Calculated properties

Cu2O(100) surface bearing 5.6 bridging OH groups per nm², representing the native oxide of copper, reaction C2H5O* + H2 → EtOH + H* at a full inhibitor layer of ethanol (bound by EtOH + OH* → C2H5O* + H2O; 5.6 per nm²), lateral cell area 1.43 nm², under 10 Pa of gas by transition-state theory on optB88-vdW//r2SCAN+rVV10 (remark: r2SCAN+rVV10 missed its lab check on layers' densities and losses) → activation energy of the reaction from the adsorbed state, from the local Arrhenius slope at 250 °C 1.25 eV, log10 of the first-order rate constant for reaction of the adsorbed species, in s⁻¹, at 250 °C -2.7, log10 of the reverse rate constant in s⁻¹ at 250 °C 9.3, log10 of the fraction of impinging molecules that react at 250 °C -14.5
bare Ru(0001), reaction MoCl5 → MoCl4* + Cl* at a full inhibitor layer of trimethoxy(propyl)silane (bound by Si(nPr)(OMe)3 → SiC6H15O3* + ½ H2; 1.9 per nm²), 1.57 nm² cell, gas at 10 Pa by transition-state theory on r2SCAN+rVV10 (remark: not checked against measurements; an unconfirmed saddle; the inhibitors move aside, over an unknown barrier; with estimated vibrations) → activation energy of the reaction from the adsorbed state, from the local Arrhenius slope at 400 °C 0.17 eV, log₁₀ of the Arrhenius prefactor for the surface reaction starting from the adsorbed state, in s⁻¹, at 400 °C 13.2, log10 of the first-order rate constant for reaction of the adsorbed species, in s⁻¹, at 400 °C 11.9, log10 of the reverse rate constant in s⁻¹ at 400 °C 11.1, log10 of the forward rate per site in s⁻¹ at 400 °C, ignoring the reverse reaction 4.1
amorphous Si3N4 with 4.3 NH2 and 4.3 NH per nm², reaction [C5HF6O2]* + RuO4 → [C5HF6O2]O2RuO2* at a full inhibitor layer of hexafluoroacetylacetone (enol) (bound by Hhfac + NH2* → C5HO2F6* + NH3; 1.7 per nm²), less one molecule per cell,, 1.16 nm² cell, gas at 10 Pa by transition-state theory on HSE06-D3(BJ)//r2SCAN+rVV10 (remark: not checked against measurements; its edge-sharing tetrahedra may be unusually reactive; one patch of a glass that a learned potential made; the slab has a lower form; with estimated vibrations) → activation energy of the reaction from the adsorbed state, from the local Arrhenius slope at 250 °C 0.66 eV, log10 of the first-order rate constant for reaction of the adsorbed species, in s⁻¹, at 250 °C 5.6, log10 of the reverse rate constant in s⁻¹ at 250 °C -7.4, log10 of the forward rate per site in s⁻¹ at 250 °C, ignoring the reverse reaction -0.4
amorphous TiO2 (4.1 OH per nm²) that has undergone O-H* + MoCl5 → O-MoCl4* + HCl, reaction MoCl4* + H2 → MoHCl3* + HCl, lateral cell area 1.46 nm², under 10 Pa of gas by transition-state theory on optB88-vdW//r2SCAN+rVV10 (remark: not checked against measurements; one patch of a glass that a learned potential made) → activation energy of the reaction from the adsorbed state, from the local Arrhenius slope at 250 °C 1.25 eV, log10 of the first-order rate constant for reaction of the adsorbed species, in s⁻¹, at 250 °C -0.1, log10 of the reverse rate constant in s⁻¹ at 250 °C 12.6, Arrhenius activation energy of the gaseous product's desorption step, 250 °C 0.52 eV, log10 k in s⁻¹ for the product desorption step at 250 °C 10.5, log10 of the fraction of impinging molecules that react at 250 °C -15.3
Si-H-terminated α-cristobalite SiO2(101) (4.9 groups/nm²), reaction Si-H* + BuSH → Si-SBu* + H2 (BuSH = butanethiol), lateral cell area 1.63 nm², under 10 Pa of gas by transition-state theory on HSE06-D3(BJ)//r2SCAN+rVV10 (remark: r2SCAN+rVV10 missed its lab check on sticking probabilities) → activation energy of the reaction from the adsorbed state, from the local Arrhenius slope at 250 °C 1.94 eV, log10 of the first-order rate constant for reaction of the adsorbed species, in s⁻¹, at 250 °C -7.0, log10 of the reverse rate constant in s⁻¹ at 250 °C -14.4, log10 of the fraction of impinging molecules that react at 250 °C -19.9
clean Cu(111), reaction C11H19O2* + H2O → Hthd + OH* at a full inhibitor layer of 2,2,6,6-tetramethyl-3,5-heptanedione (enol) (bound by Hthd → C11H19O2* + ½ H2; 1.3 per nm²), lateral cell area 1.48 nm², under 10 Pa of gas by transition-state theory on rev-vdW-DF2//r2SCAN+rVV10 (remark: r2SCAN+rVV10 missed its lab check on layers' densities and losses; includes a rearrangement of the surface) → activation energy of the reaction from the adsorbed state, from the local Arrhenius slope at 250 °C 0.25 eV, log10 of the first-order rate constant for reaction of the adsorbed species, in s⁻¹, at 250 °C 9.9
clean Co(0001), reaction [C6H5N]H* + HfCl4 → [C6H5N]HfCl3* + HCl at a full inhibitor layer of aniline (bound by aniline → C6H6N* + ½ H2; 2.0 per nm²), lateral cell area 1.47 nm², under 10 Pa of gas by transition-state theory on rev-vdW-DF2//r2SCAN+rVV10 (remark: not checked against measurements; from a constrained structure, not a true saddle; the true top may be higher; with estimated vibrations) → activation energy of the reaction from the adsorbed state, from the local Arrhenius slope at 250 °C 1.29 eV, log10 of the first-order rate constant for reaction of the adsorbed species, in s⁻¹, at 250 °C 0.7, log10 of the fraction of impinging molecules that react at 250 °C -0.4
a-Al2O3 (7.2 OH/nm²), reaction O-H* + MoOCl4 → O-MoOCl3* + HCl at a full inhibitor layer of acetic acid (bound by AcOH + OH* → C2H3O2* + H2O; 5.4 per nm²), less one molecule per cell,, lateral cell area 1.11 nm², under 10 Pa of gas by transition-state theory on optB88-vdW//r2SCAN+rVV10 (remark: not checked against measurements; a surface atom is drawn up, over an unknown barrier; an unconfirmed saddle; one patch of a glass that a learned potential made; the reference layer relaxed to a lower form; the slab has a lower form; with estimated vibrations) → activation energy of the reaction from the adsorbed state, from the local Arrhenius slope at 400 °C 1.76 eV, log10 of the first-order rate constant for reaction of the adsorbed species, in s⁻¹, at 400 °C 0.0, log10 of the reverse rate constant in s⁻¹ at 400 °C 10.7, log10 of the fraction of impinging molecules that react at 400 °C -9.3
clean W(110), reaction MoCl5 → MoCl4* + Cl* at a full inhibitor layer of 1-hexyne (bound by BuCCH → C6H9* + ½ H2; 5.4 per nm²), less one molecule per cell,, lateral cell area 1.48 nm², under 10 Pa of gas by transition-state theory on optB88-vdW//r2SCAN+rVV10 (remark: not checked against measurements; an unconfirmed saddle; other bonds change too; the adsorbed precursor is ionized, so this holds only at about one per cell; the inhibitors move aside, over an unknown barrier; the top may be a constrained point on the way into the layer; with estimated vibrations) → activation energy of the reaction from the adsorbed state, from the local Arrhenius slope at 400 °C 0.61 eV, log10 of the first-order rate constant for reaction of the adsorbed species, in s⁻¹, at 400 °C 6.8, log10 of the forward rate per site in s⁻¹ at 400 °C, ignoring the reverse reaction 2.7
a-Ta2O5 (4.7 OH/nm²), reaction [C6H5N]H* + HfCl4 → [C6H5N]HfCl3* + HCl at a full inhibitor layer of aniline (bound by aniline + OH* → C6H6N* + H2O; 3.9 per nm²), lateral cell area 1.27 nm², under 10 Pa of gas by transition-state theory on ωB97M-V//r2SCAN+rVV10 (remark: not checked against measurements; one patch of a glass that a learned potential made; the slab has a lower form; with estimated vibrations) → activation energy of the reaction from the adsorbed state, from the local Arrhenius slope at 250 °C 1.86 eV, log10 of the first-order rate constant for reaction of the adsorbed species, in s⁻¹, at 250 °C -4.8, log10 of the reverse rate constant in s⁻¹ at 250 °C 10.6, log10 of the fraction of impinging molecules that react at 250 °C -15.8
wurtzite-type CoO(0001) surface with a bridging OH coverage of 5.7 nm⁻² (model of the native oxide of Co), reaction O-H* + HfCl4 → O-HfCl3* + HCl at a full inhibitor layer of butanethiol (bound by BuSH + OH* → C4H9S* + H2O; 5.7 per nm²), less one molecule per cell,, lateral cell area 1.40 nm², under 10 Pa of gas by transition-state theory on HSE06-D3(BJ)//r2SCAN+rVV10 (remark: not checked against measurements; from a constrained structure, not a true saddle; the top may be a constrained point on the way into the layer; with estimated vibrations) → activation energy of the reaction from the adsorbed state, from the local Arrhenius slope at 250 °C 1.29 eV, log10 of the first-order rate constant for reaction of the adsorbed species, in s⁻¹, at 250 °C 0.0, log10 of the fraction of impinging molecules that react at 250 °C -6.6
TiN(111) capped with a complete NH layer in place of the next N layer, reaction N-H* + MoO2Cl2 → N-MoOCl2(OH)*, lateral cell area 0.93 nm², under 10 Pa of gas by transition-state theory on rev-vdW-DF2//r2SCAN+rVV10 (remark: this method missed its lab check on sticking probabilities; crowded by its periodic images; the adsorbed molecule is an ion) → activation energy of the reaction from the adsorbed state, from the local Arrhenius slope at 250 °C 0.80 eV, log10 of the first-order rate constant for reaction of the adsorbed species, in s⁻¹, at 250 °C 4.3, log10 of the forward rate per site in s⁻¹ at 250 °C, ignoring the reverse reaction 0.3
amorphous HfO2 with 6.7 OH per nm², reaction O-H* + HfI4 → O-HfI3* + HI at a full inhibitor layer of acetylacetone (enol) (bound by Hacac + OH* → C5H7O2* + H2O; 3.3 per nm²), 1.19 nm² cell, gas at 10 Pa by transition-state theory on rev-vdW-DF2//r2SCAN+rVV10 (remark: not checked against measurements; a surface atom is drawn up, over an unknown barrier; an unconfirmed saddle; one patch of a glass that a learned potential made; with estimated vibrations) → activation energy of the reaction from the adsorbed state, from the local Arrhenius slope at 250 °C 1.05 eV, log10 of the first-order rate constant for reaction of the adsorbed species, in s⁻¹, at 250 °C 2.3, log10 of the reverse rate constant in s⁻¹ at 250 °C 6.6, log10 of the fraction of impinging molecules that react at 250 °C -11.8
(3 NH2 + 1 NH3) per 4 top Al atoms on AlN(0001), reaction N-H* + HfCp(NMe2)3 → N-Hf(C5H5)(NMe2)2* + HNMe2 (HfCp(NMe2)3 = (cyclopentadienyl)tris(dimethylamido)hafnium), lateral cell area 1.00 nm², under 10 Pa of gas by transition-state theory on optB88-vdW//r2SCAN+rVV10 (remark: r2SCAN+rVV10 missed its lab check on sticking probabilities; an upper limit; the polar slab has an unscreened field; the product isn't quite the equation's) → activation energy of the reaction from the adsorbed state, from the local Arrhenius slope at 250 °C 2.08 eV, log10 of the first-order rate constant for reaction of the adsorbed species, in s⁻¹, at 250 °C -9.1, log10 of the fraction of impinging molecules that react at 250 °C -19.7
hydroxylated m-ZrO2(-111) with 4.5 × 10¹⁴ bridging OH/cm², reaction O-H* + HfCp2Me2 → O-Hf(C5H5)2Me* + CH4 (HfCp2Me2 = bis(cyclopentadienyl)dimethylhafnium), lateral cell area 1.33 nm², under 10 Pa of gas by transition-state theory on HSE06-D3(BJ)//r2SCAN+rVV10 (remark: r2SCAN+rVV10 missed its lab check on sticking probabilities; includes a rearrangement of the surface) → activation energy of the reaction from the adsorbed state, from the local Arrhenius slope at 250 °C 0.41 eV, log10 of the first-order rate constant for reaction of the adsorbed species, in s⁻¹, at 250 °C 8.0
bare Mo(110), reaction [C2H5S]* + Mo(CO)6 → [C2H5S]Mo(CO)5* + CO at a full inhibitor layer of ethanethiol (bound by EtSH → C2H5S* + ½ H2; 5.9 per nm²), 1.54 nm² cell, gas at 10 Pa by transition-state theory on rev-vdW-DF2//r2SCAN+rVV10 (remark: not checked against measurements; from a constrained structure, not a true saddle; with estimated vibrations) → activation energy of the reaction from the adsorbed state, from the local Arrhenius slope at 250 °C 4.13 eV, log10 of the first-order rate constant for reaction of the adsorbed species, in s⁻¹, at 250 °C -30.8, log10 of the fraction of impinging molecules that react at 250 °C -44.7
bare TiC(100), reaction MoCl5 → MoCl4* + Cl*, 1.21 nm² cell, gas at 10 Pa by transition-state theory on r2SCAN+rVV10 (remark: this method missed its lab check on sticking probabilities) → activation energy of the reaction from the adsorbed state, from the local Arrhenius slope at 250 °C 1.05 eV, log₁₀ of the Arrhenius prefactor for the surface reaction starting from the adsorbed state, in s⁻¹, at 250 °C 13.0, log10 of the first-order rate constant for reaction of the adsorbed species, in s⁻¹, at 250 °C 2.9, log10 of the reverse rate constant in s⁻¹ at 250 °C -0.1, log10 of the forward rate per site in s⁻¹ at 250 °C, ignoring the reverse reaction 2.9
amorphous WO3 with 4.1 OH/nm² (model of the native oxide on W), reaction Mo(C6H6)2 → Mo(C6H6)* + C6H6, lateral cell area 1.46 nm², under 10 Pa of gas by transition-state theory on r2SCAN+rVV10 (remark: this method missed its lab check on sticking probabilities; a lower path may exist; an electron probably moves on adsorption; an upper limit; from a constrained structure, not a true saddle; may be too low, as electrons probably enter the slab's coarsely sampled conduction band; one patch of a glass that a learned potential made; the adsorbed molecule is an ion; with estimated vibrations) → activation energy of the reaction from the adsorbed state, from the local Arrhenius slope at 250 °C 1.22 eV, log₁₀ of the Arrhenius prefactor for the surface reaction starting from the adsorbed state, in s⁻¹, at 250 °C 12.3, log10 of the first-order rate constant for reaction of the adsorbed species, in s⁻¹, at 250 °C 0.5
Cl-terminated Si0.5Ge0.5(100)-(2×1) (one Cl per dimer atom), reaction Cl* + SiHCl3 → H* + SiCl4, lateral cell area 1.22 nm², under 10 Pa of gas by transition-state theory on r2SCAN+rVV10 (remark: this method missed its lab check on sticking probabilities; one random arrangement of the alloy) → activation energy of the reaction from the adsorbed state, from the local Arrhenius slope at 250 °C 1.70 eV, log₁₀ of the Arrhenius prefactor for the surface reaction starting from the adsorbed state, in s⁻¹, at 250 °C 11.6, log10 of the first-order rate constant for reaction of the adsorbed species, in s⁻¹, at 250 °C -4.8, log10 of the reverse rate constant in s⁻¹ at 250 °C -7.1, log10 of the fraction of impinging molecules that react at 250 °C -19.2
native oxide of molybdenum, modeled as amorphous MoO3 with 4.1 OH per nm², reaction O-H* + MoF6 → O-MoF5* + HF, lateral cell area 1.46 nm², under 10 Pa of gas by transition-state theory on rev-vdW-DF2//r2SCAN+rVV10 (remark: this method missed its lab check on sticking probabilities; a higher saddle may lie on the way; an unconfirmed saddle; an upper limit; from a constrained structure, not a true saddle; one patch of a glass that a learned potential made) → activation energy of the reaction from the adsorbed state, from the local Arrhenius slope at 250 °C 0.97 eV, log10 of the first-order rate constant for reaction of the adsorbed species, in s⁻¹, at 250 °C 4.0, log10 of the fraction of impinging molecules that react at 250 °C -12.8